crystal & symmetry & system & method & result \\
\hline
Cd$_2$HgS$_3$ & P6$_3$mc, No. 186 & - & HSE06 & wavenumber of the lowest-lying optical phonon at the Brillouin zone centre (negative if imaginary) 21.23 cm^-1 \\
Ca2Rh2Ag & C2/m & - & PBEsol & average DOS within approximately ±0.4 eV of the Fermi level 0.697 states/eV per atom \\
TiV & Imma, No. 74 & - & rVV10 & calculated VBM–CBM gap 0.00 eV \\
SnGe$_5$ & Imm2, No. 44 & +3% isotropic strain within the (010) plane & PET-MAD-S 1.6 (machine-learned potential) & V/N 26.0 Å³/atom \\